Hf-Pd-Al compound Hf2PdAl2 (space group P4/mbm, tetragonal) / r²SCAN / electronic density of states N(EF) with SO coupling 0.34 per eV per atom
Zr-Pd-Pt compound ZrPdPt2 (space group P4/mmm, tetragonal) / r²SCAN / electronic density of states N(EF) with SO coupling 0.12 per eV per atom
Cu-Al-Sn compound Cu6AlSn (space group Pmm2, orthorhombic) / r²SCAN / electronic density of states N(EF) with SO coupling 0.29 per eV per atom
FePt2Cu3 (space group Fddd) / r²SCAN / electronic density of states N(EF) with SO coupling 0.51 per eV per atom / cohesive energy per atom with spin-orbit coupling (SOC) 4.59 eV per atom
PdGaSb (space group P42/mmc) / r²SCAN / electronic density of states N(EF) with SO coupling 0.37 per eV per atom
Dy5Ni2Sb (space group I4/mcm) / r²SCAN / electronic density of states N(EF) with SO coupling 0.77 per eV per atom
Cs-Pb-Bi compound Cs3PbBi2 (space group Ibam, orthorhombic) / r²SCAN+rVV10 / electronic density of states N(EF) with SO coupling 0.48 per eV per atom
LaCoIr (space group C2/m) / r²SCAN / electronic density of states N(EF) with SO coupling 0.52 per eV per atom / cohesive energy per atom with spin-orbit coupling (SOC) 5.37 eV per atom